Simulation summary

hybrid DFT (HSE06) gives Cu6AlGe (copper aluminum germanide) (#187) a calculated band gap of 0.00 eV.
DFT (PBEsol) gives the La-Y-Bi compound LaYBi2 (#166) (+1% isotropic strain within the (10-10) plane) a volume of 33.1 Å³/atom.
DFT (r2SCAN) gives the Mg-Li compound Mg2Li (#15) a volume of 21.4 Å³/atom.
DFT (PBEsol) gives B3P2Sb (Imm2) (at 4 GPa) (remark: without LO-TO splitting) a highest zone-center phonon frequency of 817 cm-1.
hybrid DFT (HSE06) gives Ga3B2NSb4 (#160) a volume of 20.6 Å³/atom.
hybrid DFT (HSE06) gives MgCdHf2O6 (magnesium cadmium hafnium oxide) (#38) (remark: doubtful: it includes the strain energy of another functional's geometry) an energy of mixing from CdHfO3 and MgHfO3 in the Cmcm structure of 7.668 meV/atom.
hybrid DFT (HSE06) gives the Ti-Nb-V-Bi compound Ti3NbV2Bi2 (#107) a volume of 17.7 Å³/atom.
r²SCAN+rVV10 gives Li4KCsAsP (#25) a formation energy of -0.68 eV/atom.
DFT (PBEsol) predicts that the Ti-Ta-Nb compound Ti2TaNb3 (#156) has a lowest optical phonon at the zone centre (negative if imaginary) of 51.98 cm⁻¹, a resistivity from phonons at 300 K (in the basal plane) of 71.96 μΩ cm, a resistivity from phonons at 300 K (along c) of 42.31 μΩ cm, an electron-phonon coupling constant λ of 1.346 and an electrons' mean free path at 300 K of 1.604 nm.
DFT-LDA gives In6P3As2Sb (#156) a formation energy of -0.17 eV/atom.
hybrid DFT (HSE06) gives Hf3N (hafnium nitride) (#182) a volume of 17.5 Å³/atom.
DFT (r2SCAN) gives MgCdSe2 (Cm) a bulk modulus of 51 GPa.
optB88-vdW predicts that CdRbSbBr6 (#149) (remark: doubtful: it includes the strain energy of another functional's geometry) has a formation energy of -1.24 eV/atom.
SevenNet-l3i5 (machine-learned potential) gives the Ba-Eu-La compound BaEu4La (#123) (remark: without LO-TO splitting) a highest zone-center phonon frequency of 84 cm-1.
MACE-MPA-0 (machine-learned potential) predicts that NaAlPb2O6 (sodium aluminum lead oxide) (#146) has a volume of 12.8 Å³/atom.
PET-OMat-S (machine-learned potential) gives K2CaCdP2 (potassium calcium cadmium phosphide) (#115) a bulk modulus of 27 GPa.
DFT (PBEsol) gives the Au-In-Sn compound AuInSn (#10) a formation energy of -0.11 eV/atom.
hybrid DFT (HSE06) predicts that Al2SiGeTe6 (#8) (remark: doubtful: it includes the strain energy of another functional's geometry) has an energy of mixing from AlSiTe3 and AlGeTe3 in the C2/m structure of 1.113 meV/atom.
DFT (PBEsol) predicts that the Au-In compound AuIn (#2) has a formation energy of -0.19 eV/atom. As measured, AuIn (phase not stated) has a formation enthalpy of -10.8 kcal/mol (298.15 K).
DFT (PBEsol) predicts that Cd4ZnSTe4 (R3m) has a hole mass (harmonic mean over directions) of 0.141 m_e, a shear modulus (Hill average) of 15.90 GPa, a Young's modulus (Hill average) of 42.70 GPa, an elastic constant C11 of 69.63 GPa and an elastic constant C12 of 33.32 GPa.
r²SCAN+SOC gives Mg4IrPtSi2 (magnesium iridium platinum silicide) (#187) a formation energy of -0.66 eV/atom.
DFT-LDA gives the Ta-Nb-W compound Ta3NbW4 (#65) a density of states within about 0.2 eV of the Fermi level of 0.750 states/eV per atom.
PET-OMat-S (machine-learned potential) predicts that Ru2Si (ruthenium silicide) (#189) has a lowest optical phonon at the zone centre (negative if imaginary) of 108.3 cm⁻¹.
hybrid DFT (HSE06) gives BaSrPb2Sb2O (Imm2) a mean distance from Pb to its nearest neighbour of 2.820 Å.
TASK predicts that GaIn2PAs2 (#119) has a mean electron effective mass of 0.07 m_e.
evGW@r²SCAN gives GaP (gallium phosphide) a calculated band gap of 2.44 eV. In the lab, it shows a band gap of 2.24 eV (p-type).
DFT (r2SCAN) gives NaBiSe2 (R-3m) a volume of 26.9 Å³/atom.
DFT-LDA predicts that the Hf-Rh-Co compound HfRhCo4 (#216) (keeping the NbRhCo4 lattice) has a net magnetic moment of 0.93 μB/atom.
HISS+SOC gives the Ru-Ag-Ga compound Ru2AgGa4 (#139) a density of states within about 0.2 eV of the Fermi level of 0.266 states/eV per atom.
DFT (r2SCAN) gives Sr4P2BrI (R-3m) a formation energy of -1.81 eV/atom.
LDA (VWN) gives TaNbWSi6 (P2) a density of states within about 0.2 eV of the Fermi level of 0.295 states/eV per atom.
MS1 gives the Nb-Cu compound NbCu4 (#87) a calculated band gap of 0.00 eV.